ωB97X-D3(BJ) predicts that the gas-phase abstraction Ir(MeCp)(chd) + NH2 → Ir(cyclo[C(CH2)CHCHCHCH])(chd) + NH3 (chd: 1,3-cyclohexadiene) has a Hirshfeld charge on the Ir in the first product of 0.16 e, a N-H distance (new bond in the second product) of 1.01 Å, a N-H Mayer bond order (new bond in the second product) of 1.00 and a Hirshfeld charge on the N in the second product of -0.33 e.

ωB97X-D3(BJ) predicts that the gas-phase abstraction Ir(EtCp)(cod) + H → Ir(cyclo[C(CH2CH2)CHCHCHCH])(cod) + H2 (cod: 1,5-cyclooctadiene) has a Hirshfeld charge on the Ir in the first product of 0.19 e, a H-H distance (new bond in the second product) of 0.76 Å and a H-H Mayer bond order (new bond in the second product) of 1.00.

ωB97X-D3(BJ) predicts that the gas-phase abstraction Ir(EtCp)(chd) + CH3 → Ir(cyclo[C(CH2CH2)CHCHCHCH])(chd) + CH4 (chd: 1,3-cyclohexadiene) has a Hirshfeld charge on the Ir in the first product of 0.15 e, a C-H distance (new bond in the second product) of 1.10 Å, a C-H Mayer bond order (new bond in the second product) of 1.00 and a Hirshfeld charge on the C in the second product of -0.17 e.